Computed values

Crystal  Space group  Case  Theory  Volume per atom [Å³/atom]
tetragonal AtH2Na3  I4/mmm  biaxially strained by -1% in the (001) plane  MS-PBEl  21.9